compound	system	functional	remark	result
Al,F-codoped t-ZrO2 (P42/nmc) with 3.12% Al on the cation sublattice and 1.56% F on the anion sublattice	stress-free, one quasi-random Zr31AlO63F cell	r2SCAN+rVV10	this method missed its lab check	mean static permittivity (at fixed strain) 45.4; lowest principal static permittivity (at fixed strain) 18.8; middle principal static permittivity (at fixed strain) 57.5; highest principal static permittivity (at fixed strain) 59.7
V:Hf0.5Zr0.5O2, tetragonal P42/nmc, 12.5% cation-site substitution with 3.12% cation-site vacancies as charge compensation	stress-free, one quasi-random Zr14Hf13V4O64 cell	DFT-LDA	the same calculation in r2SCAN+rVV10 missed its lab check; the tetragonal cell is distorted, and is tetragonal only on average	mean static permittivity (at fixed strain) 30.1; lowest principal static permittivity (at fixed strain) 21.6; middle principal static permittivity (at fixed strain) 30.7; highest principal static permittivity (at fixed strain) 38.2
periodic stack of TiO2 and HfO2 (100) layers sharing one rutile lattice	5 and 1 cation planes in turn, stress-free, space group P2/m, the ideal rutile cell's axes, single domain at 0 K and fixed strain	DFT-LDA	the same calculation in r2SCAN+rVV10 missed its lab check; the rutile cell can't hold a distortion that may lower it; functionals disagree on whether it's polar; undoped rutile TiO2 comes out much too soft	mean static permittivity 2000; static permittivity normal to the layers 109; static permittivity along a 109; static permittivity along b 142; static permittivity along c 5740
Zr-doped tetragonal HfO2 (P42/nmc) with 50% of the cation sites substituted	stress-free, one quasi-random Hf16Zr16O64 cell	r2SCAN+rVV10	this method missed its lab check; functionals disagree widely	mean static permittivity (at fixed strain) 60.3; lowest principal static permittivity (at fixed strain) 17.6; middle principal static permittivity (at fixed strain) 80.2; highest principal static permittivity (at fixed strain) 83.0